DFT results

Compound, Symmetry, Theory, Remark, "Undoped Seebeck coefficient (best conducting, 300 K) [μV/K]", "Undoped Seebeck coefficient (best conducting, 600 K) [μV/K]", "Undoped Seebeck coefficient (best conducting, 900 K) [μV/K]", "Undoped Seebeck coefficient (second, 300 K) [μV/K]", "Undoped Seebeck coefficient (second, 600 K) [μV/K]", "Undoped Seebeck coefficient (second, 900 K) [μV/K]"
AsTeSe₃, "P2₁/m, no. 11", r²SCAN+SOC, "The undoped crystal's own electrons and holes change the coefficient by 10 μV/K or more up to 10²¹ per cm³ at 300 K, up to 10²¹ at 600 K and up to 10²¹ at 900 K, and the second set's often at heavier doping and lower temperature too. Those values, of which some even have their sign reversed, hang on the overlap, and on giving electrons and holes the same relaxation time. r2SCAN can close a real gap. HSE06 gives these bands no gap", 5, 5, 3, -4, -4, -1